compound	symmetry	theory	enthalpy of mixing ΔH$_{mix}$ from the P$\bar{3}$m1 end members NiO$_{2}$ and PtO$_{2}$ [meV/atom]
NiO$_{4}$Pt	P2/m, no. 10	rev-vdW-DF2	21.45